Computed values

| formula | case | theory | remark | heaped or upright form energy, taken relative to the flat-lying form [eV] |
|---|---|---|---|---|
| a 5-atom W cluster on hydroxylated monoclinic HfO2(-111), with 2.3 terminal OH and 2.3 bridging OH per nm² | unreacted with the surface | rev-vdW-DF2 | the same calculation in r2SCAN+rVV10 missed its lab check; rests on an intact structure that is metastable against reacting with the surface; the flat form isn't level | -2.48 |
| adsorbed Au2 cluster on an α-cristobalite SiO2(101) slab with areal densities of 2.4 nm⁻² for OSi(CH3)3 and 2.4 nm⁻² for OH | unreacted on the surface | rev-vdW-DF2 | the same calculation in r2SCAN+rVV10 missed its lab check; may include a change of the surface itself; an atom lies within the surface | 0.27 |